Calculated properties

monoclinic ZrO2 (-111) surface after fluorination (18.0 × 10¹⁴ F atoms/cm²), surface Zr atom (bonded to 5 F and 3 O; 1.8 Å below the surface's top heavy atom; one of 3 alike)
functional: r²SCAN+rVV10
remark: the surface is metastable, as it has a lower form
distance from Zr to its nearest bonded F neighbour: 1.89 Å
longest Zr-F bond distance: 2.41 Å
distance from Zr to its nearest bonded O neighbour: 2.03 Å
longest Zr-O bond distance: 2.19 Å